Computed values

r²SCAN molecular dynamics predicts that the recoil ejection of Cl from the surface of Cl/Al(111) at a coverage of 14.5 atoms/nm² (T = 0 K, cell area A = 0.83 nm², outward recoil ⊥ surface, outermost Cl bound to 1 surface Al) (remark: not checked against measurements) has an estimated outward kinetic energy E_k retained by Cl3Al after ejection by a recoil of 4.307 eV of 0.50 eV, an estimated outward kinetic energy E_k retained by Cl3Al after ejection by a recoil of 5.336 eV of 1.21 eV, an estimated outward kinetic energy E_k retained by Cl3Al after ejection by a recoil of 5.939 eV of 1.49 eV and an outward kinetic energy of escaped chlorine (estimated, 7.371 eV recoil) of 0.24 eV.